Calculated properties

ordered Sn0.25Ge0.75Se0.75Te0.25 in #160, (11-20) face, film 6.1 angstroms in thickness
functional: DFT-PBEsol
ionization potential (IP): 4.7 eV